Relaxed structures from a DFT study of these cases:
- a Si vacancy with added H near the interface of Si3N4 on Si(001)
- a Si vacancy near the interface of Si3N4 on Si(001)

They can include metastable forms and reference structures, such as a clean host or a free molecule. Learned potentials proposed many of the starting structures, and made any amorphous part.

A periodic cell (H19N72Si162, net moment 1 μB), relaxed in r2SCAN:
253
Lattice="11.5491 0 0 0 11.5491 0 0.5542 0.4135 28.1478" pbc="T T T"
N 6.849 3.517 0.022
Si 6.555 8.936 0.041
N 11.389 5.009 0.072
N 6.551 10.625 0.115
H 0.104 5.97 0.252
N 4.029 3.924 0.456
N 4.159 0.21 0.566
Si 9.71 0.438 0.796
Si 9.918 4.546 0.977
Si 9.707 8.444 0.975
Si 2.473 3.453 1.141
Si 5.632 3.794 1.211
Si 2.554 11.515 1.244
Si 2.818 7.73 1.334
Si 5.649 11.411 1.408
Si 5.212 7.833 1.554
Si 9.969 2.362 2.215
Si 2.129 5.669 2.346
Si 9.769 6.379 2.377
Si 5.887 5.806 2.51
Si 9.63 10.195 2.48
Si 5.994 1.92 2.578
Si 2.173 9.642 2.588
Si 2.275 1.809 2.709
Si 5.725 9.683 2.932
Si 8.039 2.176 3.727
Si 0.191 6.07 3.703
Si 0.208 2.163 3.787
Si 7.876 6.059 3.777
Si 0.105 9.899 3.768
Si 3.972 5.786 3.893
Si 7.831 9.862 3.96
Si 4.154 1.952 4.062
Si 3.853 9.752 4.228
Si 0.2 4.126 5.112
Si 7.943 4.096 5.127
Si 0.18 7.945 5.143
Si 0.176 0.243 5.194
Si 7.906 0.289 5.229
Si 7.865 7.902 5.248
Si 4.066 3.952 5.317
Si 3.964 7.719 5.327
Si 4.018 0.144 5.498
Si 9.849 4.086 6.521
Si 9.825 0.209 6.602
Si 2.079 4.063 6.574
Si 6.042 4.071 6.582
Si 2.035 7.876 6.619
Si 5.945 7.87 6.61
Si 9.826 7.888 6.557
Si 2.026 0.232 6.69
Si 6.027 0.221 6.688
Si 9.837 2.181 7.921
Si 9.846 5.981 7.94
Si 2.06 2.184 7.992
Si 6.001 2.18 7.99
Si 2.078 5.968 7.973
Si 6.001 5.98 7.988
Si 2.085 9.802 7.979
Si 5.99 9.795 7.979
Si 9.83 9.803 7.953
Si 4.032 2.196 9.302
Si 7.939 2.191 9.322
Si 4.033 6.009 9.307
Si 7.939 6.01 9.332
Si 4.038 9.823 9.311
Si 7.909 9.791 9.336
Si 11.711 2.189 9.358
Si 0.188 5.98 9.355
Si 0.19 9.792 9.36
Si 4.04 0.232 10.607
Si 7.929 0.226 10.611
Si 11.746 0.221 10.642
Si 4.024 4.113 10.689
Si 7.911 4.114 10.712
Si 11.742 4.103 10.749
Si 4.047 7.91 10.717
Si 0.215 7.875 10.762
Si 7.948 7.898 10.757
Si 5.984 0.254 11.921
Si 9.833 0.182 11.989
Si 2.132 0.263 11.979
Si 5.948 4.118 12.042
Si 2.137 4.134 12.105
Si 9.819 4.142 12.091
Si 2.147 7.914 12.147
Si 5.983 7.862 12.079
Si 9.868 7.934 12.166
Si 9.806 2.125 13.267
Si 5.903 2.152 13.311
Si 6.096 9.888 13.255
Si 2.151 2.165 13.374
Si 2.138 9.94 13.381
Si 5.905 5.956 13.541
Si 9.966 9.915 13.494
Si 2.164 5.998 13.593
Si 9.807 6.018 13.558
Si 7.867 2.048 14.544
Si 4.168 9.991 14.528
Si 11.709 2.184 14.601
Si 7.957 9.79 14.702
Si 4.045 2.197 14.791
Si 7.828 5.899 14.902
Si 11.751 6.124 14.921
Si 0.356 10.097 14.945
Si 4.058 5.967 15.097
Si 11.631 4.028 16.003
Si 4.136 8.234 15.987
Si 4.201 11.777 16.01
Si 7.945 11.76 15.963
Si 7.843 3.791 16.063
Si 7.8 7.899 16.151
Si 0.357 8.116 16.244
Si 0.328 0.644 16.356
Si 4.01 3.851 16.522
H 9.593 9.827 17.2
Si 9.774 3.238 17.254
Si 9.785 8.332 17.277
Si 9.743 0.782 17.375
Si 1.765 3.348 17.448
Si 2.401 8.745 17.441
Si 6.091 11.69 17.388
N 1.432 1.579 17.48
Si 5.924 8.53 17.471
Si 6.163 3.225 17.633
H 2.102 0.949 17.925
N 6.118 10.131 18.183
N 2.103 10.19 18.271
N 6.286 1.552 18.45
N 2.79 7.38 18.512
H 11.599 7.109 18.818
N 5.662 7.374 18.753
N 9.782 4.011 18.869
N 1.345 4.294 18.946
H 6.42 6.71 18.876
H 6.865 10.075 18.891
N 6.656 4.312 18.956
N 4.032 5.061 19.411
Si 4.178 6.803 19.386
Si 1.359 7.298 19.472
N 11.057 9.91 19.503
Si 9.789 11.091 19.469
Si 9.801 8.651 19.586
Si 8.222 4.045 19.686
Si 11.312 4.132 19.729
Si 1.223 10.092 19.693
N 8.621 9.937 20.04
Si 6.407 1.663 20.207
Si 5.37 4.272 20.18
Si 2.482 4.829 20.199
N 1.546 8.673 20.542
N 7.818 2.594 20.639
N 11.883 2.736 20.649
N 10.244 0.629 20.705
Si 11.841 1.098 20.718
N 5.097 2.676 20.698
N 1.731 6.263 20.737
H 9.621 1.431 20.839
H 3.963 10.217 20.847
N 1.448 11.448 20.92
N 9.297 7.705 20.979
H 6.09 8.637 21.015
N 8.387 5.024 21.102
N 10.967 5.006 21.235
N 4.123 7.13 21.171
N 5.983 0.521 21.488
Si 2.527 7.666 21.492
H 6.483 5.785 21.6
Si 8.308 9.139 21.575
N 5.768 5.071 21.664
Si 9.608 6.11 21.678
N 6.583 9.154 21.745
N 3.063 4.325 21.782
N 3.965 10.364 21.86
Si 8.249 3.585 22.024
Si 4.877 1.754 22.144
Si 11.211 3.491 22.061
Si 4.257 5.671 22.192
Si 5.684 10.531 22.276
Si 2.651 11.42 22.271
N 3.158 1.525 22.354
N 9.748 2.81 22.432
H 11.581 8.638 22.375
Si 2.501 3.066 22.819
H 11.066 11.207 22.852
N 11.293 7.922 23.033
N 2.391 8.028 23.091
N 0.805 2.97 23.189
N 8.951 9.502 23.2
N 9.289 6.37 23.416
N 7.935 3.779 23.741
N 8.21 0.912 23.847
N 5.426 1.995 23.803
Si 9.808 8.051 23.816
N 2.1 10.789 23.83
N 10.894 11.439 23.826
Si 9.065 2.395 23.933
N 4.202 5.907 23.9
Si 1.087 7.383 23.916
N 6.035 10.787 23.987
N 1.338 5.737 24.071
H 4.442 7.887 24.216
Si 9.21 11.04 24.166
Si 2.658 9.181 24.308
Si 6.573 0.844 24.432
N 3.066 3.489 24.359
H 0.584 5.236 24.534
Si 8.376 5.299 24.486
Si 2.812 5.166 24.73
N 4.295 8.78 24.678
Si 11.97 2.698 24.831
Si 0.802 11.49 24.798
N 7.031 6.281 24.88
Si 5.482 5.612 25.003
N 10.262 2.461 25.082
Si 4.456 2.763 25.058
N 1.39 8.378 25.316
Si 5.544 9.736 25.279
N 1.284 1.447 25.53
N 10.09 8.371 25.541
N 5.225 4.11 25.777
N 8.796 10.806 25.844
N 11.938 4.043 25.887
N 9.11 4.854 26.011
N 6.569 0.979 26.174
N 11.911 10.667 26.171
N 3.916 1.701 26.305
Si 10.298 3.687 26.253
N 6.972 8.815 26.277
Si 11.661 8.992 26.268
Si 8.812 9.195 26.348
Si 6.753 7.052 26.438
N 2.8 5.306 26.468
N 4.736 10.55 26.512
N 5.177 6.493 26.554
Si 2.301 1.69 26.942
Si 5.031 0.605 26.993
H 4.029 10.01 26.993
Si 7.999 11.914 27.021
Si 1.405 4.546 27.147
Si 4.429 5.037 27.057
H 10.265 3.239 27.641
Si 8.578 5.065 27.68
N 7.781 6.562 27.678
Si 12.004 11.038 27.845
N 9.04 1.302 27.883
N 2.051 3.159 27.932
N 11.601 9.203 28.038
N 2.038 11.863 28.005
H 7.737 2.962 28.117
H 8.365 7.295 28.071
H 2.993 8.335 28.051
N 8.837 8.981 28.059

A periodic cell (H19N72Si162, net moment 1 μB), relaxed in r2SCAN:
253
Lattice="11.5491 0 0 0 11.5491 0 0.5542 0.4135 28.1478" pbc="T T T"
N 6.871 3.53 0.031
Si 6.574 8.944 0.032
N 11.411 5.029 0.099
N 6.571 10.632 0.125
H 0.112 5.996 0.271
N 4.045 3.942 0.462
N 4.167 0.215 0.573
Si 9.729 0.458 0.787
Si 9.927 4.562 0.98
Si 9.737 8.47 0.951
Si 2.488 3.462 1.143
Si 5.647 3.799 1.212
Si 2.558 11.517 1.236
Si 2.823 7.721 1.333
Si 5.656 11.408 1.411
Si 5.222 7.832 1.544
Si 9.972 2.369 2.217
Si 2.132 5.662 2.354
Si 9.778 6.394 2.378
Si 5.89 5.806 2.515
Si 9.645 10.201 2.475
Si 5.995 1.917 2.579
Si 2.172 9.635 2.579
Si 2.274 1.808 2.707
Si 5.724 9.673 2.932
Si 8.039 2.163 3.73
Si 0.188 6.053 3.711
Si 0.204 2.149 3.794
Si 7.88 6.051 3.777
Si 0.106 9.878 3.77
Si 3.972 5.77 3.9
Si 7.836 9.843 3.95
Si 4.149 1.933 4.064
Si 3.848 9.73 4.226
Si 0.18 4.109 5.128
Si 7.932 4.08 5.13
Si 0.166 0.219 5.196
Si 7.896 0.265 5.227
Si 0.169 7.924 5.152
Si 4.049 3.929 5.32
Si 3.951 7.697 5.334
Si 7.855 7.885 5.251
Si 4.005 0.119 5.498
Si 9.824 4.061 6.542
Si 9.81 0.173 6.605
Si 2.061 4.032 6.583
Si 6.024 4.036 6.584
Si 2.02 7.844 6.629
Si 5.934 7.837 6.617
Si 9.81 7.858 6.566
Si 2.011 0.197 6.694
Si 6.014 0.181 6.687
Si 9.81 2.138 7.928
Si 2.035 2.145 7.996
Si 5.977 2.138 7.989
Si 2.046 5.934 7.986
Si 5.969 5.938 7.993
Si 9.806 5.958 7.966
Si 2.062 9.766 7.989
Si 5.967 9.758 7.988
Si 9.801 9.765 7.965
Si 4.006 2.144 9.302
Si 7.908 2.133 9.328
Si 4.001 5.964 9.315
Si 4.013 9.774 9.32
Si 11.683 2.136 9.363
Si 11.702 5.934 9.374
Si 7.888 5.971 9.362
Si 7.878 9.742 9.355
Si 11.71 9.739 9.368
Si 4.012 0.18 10.614
Si 7.88 0.173 10.635
Si 11.712 0.163 10.648
Si 7.891 4.048 10.717
Si 3.997 4.058 10.685
Si 4 7.859 10.731
Si 11.709 4.041 10.759
Si 11.716 7.827 10.786
Si 7.844 7.861 10.8
Si 2.099 0.182 11.979
Si 5.936 0.203 11.956
Si 5.926 4.072 12.024
Si 9.796 11.671 11.996
Si 2.111 4.059 12.103
Si 9.794 4.055 12.118
Si 2.108 7.84 12.166
Si 9.786 7.823 12.156
Si 5.875 7.863 12.168
Si 9.781 2.035 13.32
Si 5.88 2.12 13.307
Si 2.162 2.073 13.368
Si 9.779 9.809 13.441
Si 2.078 9.868 13.399
Si 5.896 9.906 13.396
Si 5.879 5.879 13.539
Si 2.147 5.904 13.601
Si 9.773 5.924 13.582
Si 7.816 2 14.572
Si 11.752 2.093 14.625
Si 7.823 9.748 14.739
Si 4.041 2.165 14.768
Si 11.74 9.83 14.815
Si 3.968 10.05 14.768
Si 7.791 5.824 14.918
Si 11.736 5.952 14.931
Si 4.052 5.778 15.086
Si 4.222 8.056 15.887
Si 11.385 0.295 16.023
Si 7.652 11.714 15.99
Si 7.815 3.736 16.101
Si 11.662 3.883 16.081
Si 7.802 7.831 16.156
Si 11.862 7.952 16.231
H 2.738 0.835 16.573
Si 3.937 3.679 16.623
Si 3.49 11.16 16.93
H 9.621 9.784 17.071
Si 9.759 3.198 17.288
Si 9.779 8.304 17.289
Si 2.467 8.469 17.274
Si 9.525 0.754 17.354
Si 5.946 8.43 17.481
Si 5.827 11.6 17.539
Si 6.132 3.154 17.671
Si 1.66 3.29 17.736
N 2.445 10.117 17.969
N 6.136 10.013 18.249
N 1.189 1.761 18.334
N 6.252 1.489 18.507
N 2.795 7.281 18.481
H 6.357 6.473 18.699
N 5.687 7.24 18.709
N 9.788 4.014 18.878
N 1.29 4.589 18.937
H 11.589 7.242 18.895
H 6.963 9.99 18.858
N 6.626 4.292 18.954
N 11.285 9.947 19.244
N 3.998 5.035 19.45
Si 4.196 6.751 19.383
Si 10.033 11.168 19.4
Si 1.392 7.34 19.487
Si 1.46 10.219 19.517
Si 9.974 8.718 19.578
Si 8.215 4.064 19.679
Si 11.325 4.242 19.769
Si 0.753 1.406 19.946
N 8.903 10.058 20.102
Si 5.351 4.267 20.211
Si 6.427 1.676 20.254
Si 2.426 4.912 20.27
N 10.704 0.81 20.354
N 1.771 8.805 20.376
N 7.829 2.621 20.63
N 1.752 11.591 20.587
H 10.068 1.54 20.662
N 5.106 2.681 20.73
N 0.509 2.933 20.678
N 1.74 6.391 20.814
H 4.067 10.216 20.84
N 9.385 7.76 20.947
H 6.205 8.693 20.968
N 8.392 5.058 21.086
N 4.178 7.162 21.146
N 10.96 5.069 21.282
N 6.022 0.558 21.536
Si 2.618 7.79 21.455
H 6.502 5.781 21.598
Si 8.43 9.212 21.56
N 5.77 5.085 21.677
Si 9.619 6.152 21.668
N 6.696 9.24 21.673
N 3.059 4.394 21.818
N 4.027 10.383 21.847
Si 8.308 3.599 22
Si 11.261 3.491 22.056
Si 2.674 11.478 22.123
Si 4.892 1.779 22.18
Si 4.272 5.71 22.202
Si 5.742 10.556 22.278
N 3.179 1.57 22.368
N 9.791 2.78 22.386
H 11.599 8.8 22.496
Si 2.507 3.104 22.831
H 11.021 11.611 22.783
N 11.323 7.979 23.023
N 2.417 8.115 23.047
N 0.827 3.041 23.232
N 8.999 9.542 23.21
N 9.299 6.426 23.406
N 8.001 3.814 23.713
N 2.096 10.853 23.726
N 5.452 2.022 23.83
Si 9.839 8.085 23.816
N 10.904 11.544 23.796
N 8.235 0.943 23.857
Si 9.112 2.417 23.908
N 4.218 5.962 23.91
Si 1.133 7.438 23.882
N 6.08 10.804 23.993
N 1.371 5.798 24.078
H 4.428 7.919 24.233
Si 9.248 11.082 24.166
Si 2.679 9.273 24.257
Si 6.602 0.868 24.441
N 3.1 3.53 24.366
H 0.598 5.299 24.509
Si 8.4 5.337 24.472
Si 2.832 5.203 24.738
N 4.305 8.833 24.66
Si 0.825 11.549 24.736
Si 11.99 2.744 24.848
N 7.048 6.307 24.88
Si 5.498 5.648 25.007
N 10.281 2.514 25.081
Si 4.478 2.798 25.07
N 1.43 8.445 25.278
Si 5.564 9.763 25.275
N 1.312 1.487 25.528
N 10.119 8.396 25.54
N 5.248 4.146 25.786
N 8.832 10.833 25.848
N 11.953 4.09 25.905
N 9.123 4.901 26.009
N 11.929 10.714 26.116
N 6.59 0.993 26.186
Si 10.312 3.735 26.248
Si 11.693 9.037 26.228
N 3.94 1.735 26.32
N 6.996 8.838 26.279
Si 8.841 9.22 26.344
Si 6.775 7.076 26.439
N 2.82 5.338 26.482
N 4.757 10.574 26.513
N 5.196 6.527 26.562
Si 2.319 1.718 26.937
Si 5.048 0.627 26.997
H 4.02 10.044 26.959
Si 8.017 11.931 27.026
Si 4.449 5.068 27.064
Si 1.424 4.578 27.16
H 10.256 3.268 27.632
Si 8.589 5.087 27.679
N 7.788 6.582 27.693
Si 12.015 11.076 27.797
N 9.044 1.326 27.898
N 2.065 3.183 27.939
N 11.619 9.251 28.001
N 2.051 11.883 27.992
H 7.766 2.976 28.124
H 8.389 7.311 28.069
H 2.99 8.313 28.051
N 8.858 8.995 28.054

A periodic cell (H19N72Si162, net moment 1 μB), relaxed in r2SCAN:
253
Lattice="11.5491 0 0 0 11.5491 0 0.5542 0.4135 28.1478" pbc="T T T"
N 6.851 3.526 0.02
Si 6.577 8.943 0.032
N 11.395 5.025 0.063
N 6.571 10.632 0.122
H 0.072 6.001 0.218
N 4.031 3.957 0.443
N 4.163 0.224 0.562
Si 9.722 0.452 0.79
Si 9.74 8.463 0.944
Si 9.927 4.542 0.966
Si 2.472 3.477 1.125
Si 5.631 3.803 1.205
Si 2.551 11.529 1.226
Si 2.822 7.725 1.338
Si 5.65 11.409 1.407
Si 5.223 7.83 1.545
Si 9.967 2.361 2.222
Si 2.125 5.667 2.359
Si 9.774 6.375 2.372
Si 5.884 5.803 2.521
Si 9.64 10.187 2.479
Si 5.985 1.919 2.578
Si 2.168 9.641 2.58
Si 2.268 1.82 2.695
Si 5.72 9.672 2.933
Si 8.029 2.159 3.738
Si 0.179 6.045 3.72
Si 0.202 2.143 3.797
Si 7.877 6.04 3.787
Si 0.1 9.866 3.781
Si 3.967 5.766 3.911
Si 7.831 9.831 3.962
Si 4.141 1.933 4.065
Si 3.845 9.723 4.233
Si 0.178 4.098 5.138
Si 7.926 4.071 5.149
Si 0.164 0.212 5.202
Si 7.891 0.257 5.236
Si 0.156 7.909 5.175
Si 4.047 3.924 5.335
Si 7.848 7.871 5.273
Si 3.946 7.691 5.354
Si 4 0.116 5.502
Si 9.809 0.166 6.613
Si 2.057 4.02 6.6
Si 6.018 4.026 6.612
Si 9.825 4.045 6.557
Si 9.798 7.837 6.604
Si 2.007 0.187 6.702
Si 6.006 0.175 6.7
Si 2.012 7.828 6.652
Si 5.928 7.821 6.652
Si 9.814 2.124 7.948
Si 2.032 2.13 8.012
Si 5.974 2.124 8.017
Si 2.04 5.915 8.015
Si 5.964 5.92 8.043
Si 9.799 5.921 8.008
Si 2.054 9.759 8.004
Si 5.962 9.756 8.012
Si 9.8 9.765 7.984
Si 3.995 2.122 9.329
Si 4.001 9.768 9.342
Si 7.914 2.115 9.351
Si 11.686 2.118 9.389
Si 3.985 5.937 9.364
Si 7.885 5.918 9.425
Si 11.702 5.905 9.416
Si 11.707 9.738 9.394
Si 7.88 9.75 9.378
Si 3.993 0.166 10.654
Si 7.892 0.177 10.681
Si 3.972 4.017 10.736
Si 11.713 11.705 10.692
Si 7.869 3.977 10.804
Si 11.71 4.006 10.809
Si 11.719 7.819 10.803
Si 3.989 7.857 10.756
Si 7.887 7.855 10.797
Si 5.926 0.2 11.982
Si 2.09 11.725 12.046
Si 5.87 3.952 12.114
Si 5.916 7.832 12.12
Si 9.808 11.676 12.057
Si 2.099 3.998 12.184
Si 9.803 4.008 12.18
Si 2.093 7.848 12.203
Si 9.809 7.859 12.195
Si 5.986 9.86 13.337
Si 9.806 2.008 13.436
Si 2.095 2.024 13.508
Si 5.726 2.003 13.484
Si 5.918 5.862 13.481
Si 9.869 9.835 13.526
Si 2.056 9.869 13.473
Si 2.146 5.897 13.609
Si 9.781 5.932 13.574
Si 7.768 1.976 14.58
Si 7.868 9.738 14.74
Si 4.066 9.938 14.664
Si 11.732 1.984 14.85
Si 7.798 5.824 14.896
Si 11.729 5.989 14.928
Si 4.115 5.803 15.003
Si 11.767 9.963 15.006
Si 3.827 1.86 15.115
Si 4.31 8.017 15.857
Si 7.676 11.703 15.994
Si 7.802 3.739 16.073
Si 11.65 3.927 16.093
Si 7.837 7.819 16.142
Si 0.355 7.975 16.237
Si 4.033 3.821 16.517
Si 11.535 0.347 16.606
Si 3.703 11.241 16.65
H 9.587 9.743 17.088
Si 2.55 8.532 17.189
Si 9.726 3.227 17.291
Si 9.807 8.267 17.281
Si 9.417 0.774 17.441
Si 1.897 3.867 17.541
Si 6.006 8.445 17.476
Si 5.891 11.592 17.528
Si 6.135 3.197 17.67
N 2.562 10.225 17.763
H 1.725 1.111 18.108
N 0.821 0.672 18.311
N 6.168 10.02 18.268
N 2.858 7.356 18.429
N 6.22 1.52 18.489
H 6.379 6.467 18.672
N 5.747 7.264 18.713
N 9.738 4.111 18.836
H 11.633 7.322 18.846
H 6.964 9.974 18.918
N 6.606 4.333 18.959
N 1.289 4.703 18.972
N 11.21 9.941 19.246
Si 1.42 10.404 19.319
Si 4.235 6.828 19.365
Si 1.437 7.489 19.413
Si 9.884 11.107 19.444
N 3.985 5.117 19.456
Si 9.955 8.662 19.572
Si 8.192 4.106 19.677
Si 11.287 4.267 19.685
Si 0.485 1.178 20.065
N 8.794 9.941 20.065
Si 6.411 1.705 20.233
Si 5.326 4.316 20.215
N 1.853 8.978 20.216
Si 2.416 5.08 20.288
N 11.903 2.823 20.451
N 10.496 0.626 20.591
N 7.823 2.64 20.602
N 1.701 11.626 20.642
N 5.108 2.724 20.733
N 1.736 6.57 20.782
H 4.058 10.322 20.806
H 9.886 1.378 20.909
N 9.382 7.717 20.959
H 6.142 8.674 21.009
N 8.402 5.058 21.104
N 4.187 7.259 21.122
N 10.995 5.031 21.234
Si 2.642 7.979 21.378
N 6.019 0.576 21.514
H 6.505 5.815 21.601
Si 8.388 9.151 21.563
N 5.745 5.149 21.671
Si 9.65 6.128 21.676
N 6.654 9.22 21.702
N 3.02 4.482 21.8
N 4.011 10.425 21.823
Si 11.252 3.426 21.937
Si 8.307 3.589 21.988
Si 2.663 11.518 22.138
Si 4.905 1.8 22.174
Si 4.259 5.811 22.186
N 3.196 1.61 22.347
Si 5.73 10.573 22.272
N 9.786 2.761 22.357
H 11.556 8.829 22.463
Si 2.525 3.145 22.786
H 11.008 11.541 22.774
N 11.312 7.998 22.99
N 2.403 8.214 22.987
N 0.834 3.012 23.115
N 8.977 9.519 23.204
N 9.337 6.397 23.415
N 8.009 3.8 23.699
N 2.106 10.902 23.736
N 8.235 0.94 23.85
N 5.456 2.039 23.823
Si 1.146 7.483 23.819
Si 9.841 8.076 23.811
N 10.894 11.516 23.789
Si 9.122 2.407 23.889
N 4.212 6.012 23.899
N 1.386 5.842 24.023
N 6.07 10.825 23.985
H 4.41 7.937 24.228
Si 2.677 9.317 24.246
Si 9.236 11.067 24.158
N 3.088 3.562 24.334
Si 6.602 0.883 24.44
H 0.593 5.351 24.423
Si 8.409 5.319 24.468
N 4.298 8.858 24.644
Si 2.826 5.24 24.714
Si 0.812 11.567 24.734
Si 12.014 2.77 24.769
N 7.06 6.301 24.866
N 10.312 2.524 25.032
Si 4.464 2.815 25.049
Si 5.497 5.668 24.988
N 1.429 8.469 25.239
Si 5.563 9.775 25.267
N 1.306 1.514 25.496
N 10.124 8.402 25.53
N 11.974 4.119 25.828
N 5.232 4.165 25.76
N 8.824 10.833 25.841
N 9.123 4.869 26.005
N 11.93 10.728 26.115
N 6.589 1.005 26.184
Si 10.345 3.731 26.216
Si 11.698 9.047 26.212
N 3.933 1.75 26.301
N 6.998 8.839 26.27
Si 8.842 9.22 26.338
Si 6.786 7.076 26.427
N 2.815 5.364 26.458
N 5.202 6.541 26.545
N 4.757 10.588 26.504
Si 2.308 1.733 26.915
Si 5.041 0.643 26.986
Si 4.442 5.087 27.046
H 4.029 10.052 26.958
Si 8.014 11.932 27.024
Si 1.419 4.591 27.118
H 10.344 3.255 27.599
Si 8.585 5.067 27.67
N 7.801 6.573 27.675
Si 12.013 11.08 27.798
N 9.048 1.328 27.888
N 2.054 3.2 27.909
N 8.861 8.993 28.047
N 11.621 9.25 27.989
N 2.046 11.9 27.978
H 7.743 2.97 28.118
H 8.396 7.299 28.063
H 2.99 8.311 28.055
